Calculated properties

* α-cristobalite SiO2(101) surface with 4.9 single silanol groups per nm², C atom (in C9H23HfN3; bonded to 2 H, N and C; one of 2 alike) of the adsorbed product of the step O-Hf(NEtMe)3* + H → O-Hf(NEtMe)2(NMeCHMe)* + H2 (earlier: Hf(NEtMe)4 binds at O-H and loses NEtMe as HNEtMe), coverage 0.61 per nm²: r2SCAN ΔSCF on r2SCAN+rVV10 geometries (remark: not checked against measurements; the product may have lower forms) C 1s CLS relative to C bonded to 2 H, one N and one C in an isolated Hf(NEtMe)4 molecule -0.33 eV, initial-state part of the C 1s shift (relative to C bonded to 2 H, N and C in gaseous Hf(NEtMe)4) 0.37 eV, final-state (screening) part of the C 1s shift (relative to C bonded to 2 H, N and C in gaseous Hf(NEtMe)4) -0.70 eV
* polar Pca2₁ ZrO2 containing Ba on 3.12% of cation sites together with compensating O-site vacancies on 1.56% of O sites, (111) film at +1% biaxial strain, one quasi-random Zr31BaO63 cell, single domain, axis 1 the long one and 3 along the polarization as counted from fluorite: LDA (remark: not checked against measurements) piezoelectric tensor element e33 -1.62 C/m², piezoelectric tensor element e31 -1.32 C/m², piezoelectric tensor element e32 -1.86 C/m², piezoelectric tensor element e15 -0.22 C/m², piezoelectric tensor element e24 0.69 C/m²
* amorphous indium gallium zinc oxide with an atomic ratio of In:Ga:Zn = 4:2:3, Zn atom (bonded to 4 O; to 5 O without the defect; 1.87 Å from the defect) at an O vacancy (charge 0; the missing O was bonded to 2 In, 1 Ga and 1 Zn; nearest metals In at 1.7 Å, Zn at 1.9 Å, In at 2.5 Å, Ga at 2.6 Å and Zn at 3.5 Å): HSE06 on r2SCAN geometries (remark: such values missed their lab check; a learned potential made the glass; it may ionize in a larger cell) ⁶⁷Zn NMR quadrupolar coupling parameter C_Q -8.9 MHz
* the reaction O3* → O2* + O* on Rh(211): rev-vdW-DF2 (remark: not checked against measurements) energy of reaction with all species adsorbed separately -2.81 eV
* wurtzite AlN co-doped with Ca (12.5% of cation sites) and Sn (12.5% of cation sites), stress-free, one quasi-random Al36Ca6Sn6N48 cell, single domain: PBEsol (remark: the same calculation in r2SCAN+rVV10 missed its lab check) 33 component of the piezoelectric strain tensor d 8.8 pm/V, 31 component of the piezoelectric strain tensor d -3.8 pm/V, 15 component of the piezoelectric strain tensor d -4.5 pm/V, thin-film piezoelectric coefficient d33,f along c, substrate-clamped 5.90 pm/V
* amorphous ZrO2, reaction Zr-O + H2 → Zr-H + H-O of one molecule with one Zr-O bond, at one 2.07 Å bond picked for a low transition state, with the attacked Zr bonded to 6 O, and the leaving O to 3 Zr at angles of 126° and 129° to the bond, in the product: r2SCAN+rVV10 (remark: a learned potential made the glass; other bonds change too; the attacked bond doesn't fully break) Bader atomic charge Q of the attacked zirconium centre 2.64 e, net Bader charge on the departing O -1.34 e, Bader charge of the molecule-derived attacking H -0.56 e, Bader charge of the transferred hydrogen 0.66 e
* MoO2Br2 + SiI3 → MoO2Br + SiBrI3 reaction with all species adsorbed on the Si-terminated (112) surface of the tetragonal phase of MoSi2: harmonic transition-state theory on optB88-vdW//rev-vdW-DF2 (remark: the same calculation in rev-vdW-DF2 missed its lab check on barriers; the surface itself rearranges; further bonds break past the saddle) log10 of the reverse rate constant in s⁻¹ at 300 °C, per site at unit coverages 13.1
* W impurity at the bcc Mo Σ9 (114)[1-10] symmetric tilt GB, substituting for Mo, 4.75 solute atoms per nm²: r2SCAN + Landauer transport (remark: this method missed its lab check on pure metals' clean boundaries; the solute hardly binds there; the solute's site lies off the boundary plane; may not be converged) ΔγGB (specific resistance change from the clean GB) 0.027 fΩ m², resistance–area product (RA) 0.918 fΩ m², mean reflection coefficient for electrons 53.0 %, ballistic Landauer conductance per unit area 0.5777 ×10¹⁵ S/m²
* low-density amorphous structure of InGaZnO4 at 4.75 grams per cubic centimetre, Ga atom (neighbours O at 1.78, 1.88, 1.89 and 1.92 Å; nearest metal Ga at 2.97 Å; 2.87 Å from the defect) at interstitial H (charge +1; as a hydroxyl; nearest metals Ga at 2.3 Å, Ga at 2.6 Å, In at 2.7 Å, Ga at 2.9 Å and Ga at 3.1 Å): r²SCAN (remark: not checked against measurements; a learned potential made the glass; includes a lasting rearrangement of the glass; without the cell's charged background, about 0.2 eV higher per unit of positive charge; with the core hole its sign may differ) initial-state Ga 1s core-level binding energy shift relative to the Ga average in the defect-free film 0.20 eV, Ga 1s binding energy shift in the initial-state approximation, relative to the same atom without the defect 0.52 eV
* Si, Nb_i, charge 0, spin 1/2, about C3v symmetry, nucleus: Si with 4 Si at 2.35 to 2.48 Å and 1 Nb at 2.74 Å, 2.74 Å from the atom with the most spin, mean of 3 alike: HSE06 (remark: sensitive to the k-mesh; the isotropic part lacks core polarization) ²⁹Si a_iso -7.99 MHz, A_dip(²⁹Si) (A∥ = A_iso + 2A_dip) -9.48 MHz
* the product complex of the gas-phase reaction SiCl3(CH2CH2CH3) + Si(OH)(NH2)3 → Si(NH2)3(OSiCl2(CH2CH2CH3)) + HCl, singlet; second reactant: a molecular model of a silanol on nitride; surface modeled: silicon nitride: PW6B95-D3(BJ)//ωB97X-D3(BJ) (remark: not checked against measurements) enthalpy at 298 K with respect to the infinitely separated reactants -78.8 kJ mol⁻¹
* gas-phase reaction SiF3(NHMe) → SiHF3 + HN=CH2: transition-state theory on CCSD(T)//PBE0-D3(BJ) (remark: not checked against measurements) log10 of the HPL rate constant k∞ in s⁻¹ at 200 °C -26.3, log10 of the HPL rate constant k∞ in s⁻¹ at 300 °C -19.5, log10 of the HPL rate constant k∞ in s⁻¹ at 400 °C -14.6